Computed values

orthorhombic Y4BiTe2S in Imma / PBEsol / heat of formation: -1.37 eV/atom
tetragonal In4AlAs5 in I-4 / r2SCAN+rVV10 / heat of formation: -0.41 eV/atom
triclinic Ta2Mo4C5 in P1 / r2SCAN / heat of formation: -0.28 eV/atom
Ti4Fe in I4/m / PET-OMat-S (machine-learned potential) / heat of formation: -0.16 eV/atom
tetragonal TaCoAl2 in P4/mmm / HSE06 (remark: doubtful: it includes the strain energy of another functional's geometry) / heat of formation: -0.37 eV/atom
rhombohedral In4BiSb3O8 in R-3m / SevenNet-0 (machine-learned potential) / heat of formation: -1.18 eV/atom
monoclinic Ga3AlN4 in Cm / r2SCAN+D3(BJ) (remark: doubtful: it includes the strain energy of another functional's geometry) / heat of formation: -0.97 eV/atom
GdNbO4 in C2/c / r2SCAN / heat of formation: -3.41 eV/atom